A complex of germanium at the aluminum position and gallium at the aluminum position in alpha-aluminium oxide (charge 0, spin 1/2, about C3 symmetry, nucleus: Al with 6 O at 1.84 to 1.99 Å, 3.47 Å from the atom with the most spin, mean of 3 alike) was studied in HSE06 (remark: this charge is never the stable one; the isotropic part lacks core polarization), where its smallest-magnitude principal component of A(²⁷Al) equals 2.57 MHz, its intermediate-magnitude principal component of A(²⁷Al) equals 2.94 MHz and its principal ²⁷Al hyperfine coupling of largest magnitude equals 4.96 MHz.

Within HSE06, a complex of yttrium at the aluminum position and gallium at the aluminum position in wurtzite aluminum nitride (space group P6_3mc) (charge +1, spin 1/2, about C1 symmetry, nucleus: Al with 4 N at 1.85 to 1.90 Å, 5.23 Å from the atom with the most spin) (remark: the isotropic part lacks core polarization) is found to have a smallest-magnitude principal component of A(²⁷Al) of 3.94 MHz, an intermediate-magnitude principal component of A(²⁷Al) of 4.34 MHz and a principal ²⁷Al hyperfine coupling of largest magnitude of 4.56 MHz.